a shorted capacitor of tetragonal (P4mm) PbTiO3 (001) between VN(001) electrodes, 16 cation planes thick, ending in TiO2 below and PbO above, rock-salt VN strained to fit the film, abrupt single-domain model, polarized toward the top interface, planes counted from the interface that the polarization points away from; r2SCAN+rVV10 (remark: not checked against measurements; the electrode is strained by up to 5.3%); density of states at the Fermi level in cation plane 7 0.059 per eV per cation; density of states at the Fermi level in cation plane 8 0.00089 per eV per cation; density of states at the Fermi level in cation plane 9 0.083 per eV per cation; density of states at the Fermi level in cation plane 10 0.0015 per eV per cation; density of states at the Fermi level in cation plane 11 0.14 per eV per cation; density of states at the Fermi level in cation plane 12 0.0029 per eV per cation
shorted MIM structure of (001)-oriented P4mm BaTiO3 with (110)-oriented, oxygen-terminated IrO2 plates, 11 cation planes thick, ending in TiO2, rutile IrO2 strained to fit the film, abrupt single-domain model, polarity named as it started, planes counted from the interface that the polarization points away from; r2SCAN+rVV10 (remark: not checked against measurements; the film didn't stay uniform, so its phase and any polarization are only the starting ones); density of states at the Fermi level in cation plane 7 4e-05 per eV per cation; density of states at the Fermi level in cation plane 8 7.8e-06 per eV per cation; density of states at the Fermi level in cation plane 9 0.00062 per eV per cation; density of states at the Fermi level in cation plane 10 0.00055 per eV per cation; density of states at the Fermi level in cation plane 11 0.042 per eV per cation
short-circuited Mo(110)/wurtzite Al0.67Sc0.33N(0001)/Mo(110) capacitor, 8 cation planes thick, ordered alloy with zigzag chains of the rarer cation, at +2% biaxial strain, bcc Mo strained to fit the film, abrupt single-domain model, planes counted from the interface that the polarization points away from; r2SCAN+rVV10 (remark: not checked against measurements; the electrode is strained by up to 5.7%); density of states at the Fermi level in cation plane 7 0.011 per eV per cation; density of states at the Fermi level in cation plane 8 0.058 per eV per cation
ferroelectric o-phase (Pca21) ZrO2 (001) layer between two grounded Ti-terminated TiN (111) contacts, 8 cation planes thick, rock-salt TiN strained to fit the film, abrupt single-domain model, polarization counted from cubic fluorite, with 1 O removed for each outermost cation at its top interface, polarized toward the top interface, planes counted from the interface that the polarization points away from; r2SCAN+rVV10 (remark: not checked against measurements; the film became distorted at an interface); density of states at the Fermi level in cation plane 7 0.21 per eV per cation; density of states at the Fermi level in cation plane 8 0.49 per eV per cation
short-circuited V(111)/wurtzite AlN(0001)/V(111) capacitor, 8 cation planes thick, bcc V strained to fit the film, abrupt single-domain model, planes counted from the interface that the polarization points away from; r2SCAN+rVV10 (remark: not checked against measurements; an electrode reconstructed); density of states at the Fermi level in cation plane 7 0.0035 per eV per cation; density of states at the Fermi level in cation plane 8 0.022 per eV per cation